Simulation summary

formula; symmetry; functional; average electron effective mass [m_0]
MgCdZnSe₃; P6₃mc; DFT-r2SCAN; 0.14